- TiGeO4 (space group Pmn21), (100) surface, 8.7 Å film: LDA+U electron affinity 4.43 eV